HSE run on 3C-carborundum, Si-site W (W(Si)), 3C polytype, charge +1, spin 1/2, about D2d symmetry, nucleus: Si with 4 C at 1.87 to 1.90 Å, 3.13 Å from the atom with the most spin, mean of 8 alike (remark: the isotropic part lacks core polarization) finished: isotropic hyperfine constant a(²⁹Si) = -44.9 MHz, ²⁹Si anisotropic HFCC A_aniso (A∥ = A_iso + 2A_aniso) = -2.97 MHz